{"formula": "TiV2N", "sg": "P4/nmm", "xc": "r2SCAN", "formation energy [eV/atom]": -1.0}
{"formula": "inverse Heusler Fe2CoAl", "xc": "optB86b-vdW", "remark": "doubtful: it includes the strain energy of another functional's geometry", "formation energy [eV/atom]": -0.3}